First-principles data

VTe2, sheet; DFT (PBE); average distance from each atom to its closest neighbor: 2.705 Å; thickness t measured between outermost atomic centres: 3.468 Å
AlCl3 in C2/m, No. 12, [010] axis strained uniaxially by +0.5%; PBE+D3(BJ); static dielectric constant: 6
Ge2VSbTe5 in P3m1, +1% uniaxial strain along [11-20]; DFT-LDA; net magnetic moment μ: 0.2 μB per atom
ScInAlN3 in C2/m; DFT (PBEsol); theoretical minimum direct band gap: 2.031 eV
ZrGeSi4N8 in Pm, No. 6; GFN1-xTB (tight binding) (remark: doubtful); electron effective mass m*: 3.63 m0
Na5LiSe6 in Amm2, No. 38; PET-OMat-S (machine-learned potential) (remark: doubtful); formation energy: -0.8 eV atom⁻¹
ordered Hf0.25Zr0.75S2 in P-42m, No. 111, pressure: 6 GPa; DFT (PBE); unit-cell parameter a: 6.163 Å; c: 6.167 Å; mass density: 5.023 g cm⁻³; average distance from each atom to its closest neighbor: 2.513 Å; minimum distance from S to its nearest neighbors: 2.436 Å; longest center-to-vertex distance in the S coordination polyhedron: 2.572 Å
KLiNb2O6 in R32, No. 155; DFT (PBEsol); electron effective mass m*: 0.48 m0
K2InAs in P63/mmc, No. 194; DFT (PBEsol); atomic volume: 31 Å^3/atom
antifluorite Mg2C, [001] axis strained uniaxially by -3.6%; DFT-LDA; electron effective mass m*: 0.27 m0
InGa4AlN6 in P3m1, No. 156; DFT (PBE); atomic volume: 12 Å^3/atom
rock-salt HfC in Fm-3m, No. 225, [001] axis strained uniaxially by -3%; DFT (PBE); min. optical phonon freq. at Γ (imag. as negative): 408.4 cm^-1
Au4In7Bi in Amm2, +2.4% biaxial strain in the (100) plane; r2SCAN meta-GGA (remark: doubtful); E_strained − E_unstrained: 8.115 meV/atom
Nb3AsP2 in Cm, No. 8, ε_biax = +2% in the (010) plane, all other strains zero; DFT (PBEsol) (remark: doubtful: the average over energy may be far from the value at the Fermi level itself, and can even change the other way); DOS near EF (about ±0.4 eV): 0.308 states/eV per atom
NiAs-type MoN in P63/mmc, at 10 GPa; optB88-vdW; DOS near EF (about ±0.2 eV): 0.481 states/eV per atom; Fermi-surface average of vF: 6.797 10⁵ m/s
Ba2BiNbO6 in P4/mmm, No. 123, pressure: 12 GPa; DFT (PBE) (remark: doubtful); DOS near EF (about ±0.2 eV): 0.140 states/eV per atom
Zn3SiSe in P3m1, No. 156; MACE-MPA-0 (machine-learned potential); elastic modulus C11: 82.11 GPa; elastic modulus C12: 43.99 GPa; elastic modulus C13: 2.52 GPa; elastic modulus C33: 16.97 GPa; elastic modulus C44: -6.24 GPa
BaTiO3 in Amm2, No. 38, ε_biax = +2.4% in the (100) plane, all other strains zero; r2SCAN meta-GGA; E_strained − E_unstrained: 8.456 meV/atom; mean biaxial stress (tension positive): 4.420 GPa
ordered HfS1.5Se0.5, sheet; RPBE; EA: 5.0 eV
cubic antiperovskite Ca3PbO, pressure: 1 GPa; DFT (PBE); min. optical phonon freq. at Γ (imag. as negative): 93.15 cm^-1
InGa2N3 in Cm, No. 8, (001)-plane biaxial strain: -3%; PBE+D3(BJ); theoretical minimum direct band gap: 0.743 eV
Ba2YTaF12 in C222, No. 21; DFT (PBEsol); atomic volume: 15 Å^3/atom
KBiF4 in Cmmm, No. 65; r2SCAN meta-GGA; theoretical minimum direct band gap: 4.262 eV
ordered In0.5Al0.5N in R3m, No. 160, [0001] axis strained uniaxially by +0.8%; DFT (PBE); hole effective mass (harmonic mean over directions): 0.278 m0; E_strained − E_unstrained: 0.741 meV/atom; σ_uniaxial (tensile > 0): 2.341 GPa